WBe2C2 (tungsten beryllium carbide) [No. 194]
functional: r²SCAN
formation energy per atom: -0.23 eV/atom